{"formula": "O3-NiO₂", "case": "2D sheet, 2-layer", "xc": "LAK", "electron affinity [eV]": 7.0}
{"formula": "CaF2", "sg": "Fm-3m", "case": "(311) surface, 6.5 Å film", "xc": "LDA", "electron affinity [eV]": 2.3}
{"formula": "Cs₂HOCl", "case": "film, in (010) orientation,, ~9 Å thick, indexed on the ordered crystal's axes", "xc": "PBEsol", "electron affinity [eV]": 1.3}
{"formula": "MgCd₂STe₂ (112̄0) surface", "sg": "No. 156", "case": "4.4 Å slab", "xc": "PBEsol", "electron affinity [eV]": 3.5}